Simulation summary

When the third transition state in the aqueous oxidation of the Si-H bond of Si(SiH3)2(OH)-H (a cluster model of silicon) by H2O2 with HCl (3 further explicit waters, etchant at 1 mol/L, its parts already together, multistep oxidation; at this point: H-O forms, Si-H breaks, O-O breaks and 3 H transfers) is calculated with ωB97M-V/SMD//B3LYP-D4, the Si-H Wiberg bond order (bond to the leaving group) is 0.63, the intrinsic atomic orbital charge on the central Si is 0.76 e and the intrinsic atomic orbital charge on the leaving H is -0.18 e.
We ran ωB97M-V/SMD//B3LYP-D4 on the second transition state in the aqueous oxidation of the Si-H bond of Si(SiH3)2(OH)-H (a cluster model of silicon) by peracetic acid with HF (3 further explicit waters, etchant at 1 mol/L, its parts already together, multistep oxidation; at this point: 4 H transfers) and found that its Si-H Wiberg bond order (bond to the leaving group) is 0.90, its intrinsic atomic orbital charge on the central Si is 0.64 e and its intrinsic atomic orbital charge on the leaving H is -0.14 e.
When the second intermediate in the aqueous cleavage of the Si-H bond of Si(OSiH3)(SiH3)2-H (a cluster model of silicon's native oxide) by water (helped by H3PO4) (3 further explicit waters, etchant at 1 mol/L, associative path; at this point: adduct) is calculated with ωB97M-V/SMD//B3LYP-D4, the Si-H Wiberg bond order (bond to the leaving group) is 0.74, the intrinsic atomic orbital charge on the central Si is 0.76 e and the intrinsic atomic orbital charge on the leaving H is -0.28 e.
We ran ωB97M-V/SMD//B3LYP-D4 on the first transition state in the aqueous oxidation of the Si-H bond of Si(SiH3)3-H (a cluster model of silicon) by H2O2 (2 further explicit waters, etchant at 1 mol/L, multistep oxidation; at this point: Si-O forms) and found that its Si-H Wiberg bond order (bond to the leaving group) is 0.81, its intrinsic atomic orbital charge on the central Si is 0.14 e, its intrinsic atomic orbital charge on the leaving H is -0.23 e and its Si-O Wiberg bond order (forming bond) is 0.20.